formula; symmetry; method; result
GaCu3S4; #121; MACE-MPA-0 (machine-learned potential); "shear modulus (Hill average) 26.11 GPa; Young's modulus (Hill average) 69.96 GPa; elastic constant C11 91.45 GPa; elastic constant C12 63.54 GPa; elastic constant C13 63.32 GPa; elastic constant C33 91.66 GPa"
NbTaHfC3; #99; PET-OMat-S (machine-learned potential); energy of formation -0.73 eV per atom
Hf3TaC2N2; P4/mmm; r2SCAN meta-GGA; density of states within about 0.2 eV of the Fermi level 0.276 states/eV per atom
Cs2AuF; R-3m; vdW-DF2; mean electron mass 0.41 electron masses